* an extra He atom in amorphous TiN, in one cell, at the most stable site, with nearby atoms Ti 2.08, N 2.34, N 2.36, Ti 2.40, Ti 2.53 Å away: r2SCAN (remark: a learned potential made the glass) Bader charge on He -0.08 e, partial atomic volume Ω_He (rough estimate) 2.5 Å³, greatest distance moved by a host atom (one of the titanium atoms) 0.11 Å